Within r²SCAN+rVV10, Al3TaO7 (C222_1, #20) (remark: doubtful) is found to have a hole mass (harmonic mean over directions) of 1.922 m_e.
SrPdCdGa2 (P4/nmm, #129) was studied in MACE-MPA-0 (machine-learned potential), where its volume equals 22.6 Å³/atom.
SnC (R3m) (+1.5% biaxial strain in the (0001) plane) was studied in r²SCAN, where its hole mass (harmonic mean over directions) equals 0.158 m_e.
Within GGA-PBEsol, Rb2CdSnIBr5 (Pmmm, #47) (lattice parameters set to Rb2PbSnIBr5 values) is found to have a density of states within about 0.2 eV of the Fermi level of 0.017 states/eV per atom.
Al2TaNbO8 (Cm, #8) (-1.5% biaxial strain parallel to (001)) was studied in GGA-PBE, where its longest distance from Al to its first shell of neighbours equals 2.041 Å and its strain normal to the (001) plane equals 0.969 %.
Within PBE+U, Ag2V3BiO8 (P2/c, #13) is found to have a lattice constant a of 6.640 Å, a lattice constant b of 6.103 Å, a lattice constant c of 10.54 Å and a β of the conventional cell of 121.1 °.
Zn2SSe (P6_3mc, #186) was studied in PBE0@PBE, where its calculated band gap equals 3.12 eV.
Within WC, PdCo3 (R-3m, #166) (remark: doubtful: it includes the strain energy of another functional's geometry) is found to have a formation energy of 0.11 eV/atom.